Calculated properties

Formula & Space group & System & Theory & Result \\
\hline
In3AlP2As2 & Pmm2 & +3% biaxial strain in the (001) plane, other dimensions held & LDA & calculated band gap 0.0 eV \\
delafossite copper(I) aluminate & R-3m, rhombohedral & - & PBE & calculated band gap 1.8 eV \\
Y2Mn2O7 & Fd-3m & spins alternating (001) planes & PBEsol+U & largest atomic spin magnetic moment 2.827 μ_B \\
Nb1 S1 Se1 & P-3m1, trigonal & - & PBE+D3(BJ) & volumetric mass density 5.871 g/cc; average nearest-neighbor distance 2.527 Å; unit-cell parameter a 3.357 Å; c-axis lattice parameter 23.64 Å \\
Hf1 Se4 Sn1 & P-3m1, trigonal & - & optB88-vdW & electron band mass 0.37 m0 \\
Co1 Pd2 Pt1 Si4 & Pm, monoclinic & +2% uniaxial strain along [010], other dimensions held & PBEsol & electronic DOS in a window of about ±0.2 eV centered on the Fermi energy 0.288 states/eV per atom; strain-induced change in total energy 3.652 meV atom⁻¹; uniaxial stress σ (positive in tension) 4.279 GPa \\
B1 C1 Zn1 & P-6m2, hexagonal & - & rev-vdW-DF2 & electronic DOS in a window of about ±0.2 eV centered on the Fermi energy 0.224 states/eV per atom; average v$_F$ 10.84 10⁵ m/s \\
B2 Ca1 Li4 O6 & Pnnm, orthorhombic & +3% biaxial strain in the (100) plane & PBEsol+D3(BJ) & calculated smallest valence-to-conduction band gap at the same k-point 4.365 eV \\